DFT results

harmonic transition-state theory on RPBE//rev-vdW-DF2 gives the reaction Ir(cyclo[CH2CHCHCHCHCH])(MeCp)* → Ir(MeCp)* + cyclo[CH2CHCHCHCHCH]* on Ir(111) (remark: an adsorbate's ring lies on the surface, and has nearly left its metal; the barrier may be far too high, as the path may not begin at the reactant's lowest pose) a base-10 logarithm of the forward reaction rate constant in s⁻¹ at 200 °C of 10.9, a base-10 logarithm of the forward reaction rate constant in s⁻¹ at 300 °C of 11.5 and a base-10 logarithm of the forward reaction rate constant in s⁻¹ at 400 °C of 11.9.